First-principles data

## amorphous InGaZnO4 cooled from the melt at 3 K/ps, In atom (bonded to 4 O and 1 H; to 5 O without the defect; 2.13 Å from the defect) at an O vacancy holding two H (charge 0; as two H on metals; the missing O was bonded to 3 In and 1 Zn; nearest metals Zn at 1.9 Å, In at 2.2 Å, In at 2.2 Å, In at 2.3 Å and Ga at 3.1 Å)
HSE06 on r²SCAN geometries results
remark: such values missed their lab check, which had only other elements; a learned potential made the glass
quadrupole coupling C_Q of ¹¹⁵In: 192 MHz